Calculated properties

| Formula | Space group | Case | Method | Result |
|---|---|---|---|---|
| ZnInAsSe | R3m | (112̄0) surface, slab thickness = 8.3 Å | HSE06 | theoretical lowest direct bandgap 2.018 eV |
| Sr₃Au₂In₇ | C2/m | - | r²SCAN | unit-cell parameter a 10.73 Å; b lattice parameter 6.217 Å; cell parameter along the c axis 10.21 Å; crystallographic density Dx 7.586 g/cm³; average nearest-neighbor distance ⟨dNN⟩ 3.050 Å; conventional unit-cell parameter β 110.2 degrees |